[r2SCAN meta-GGA] (110)-oriented MnFe3CoNi surface (space group P4mm), d_slab = 3.5 Å (remark: doubtful: it includes the strain energy of another functional's geometry): surface energy per unit area = 1.82 J m-2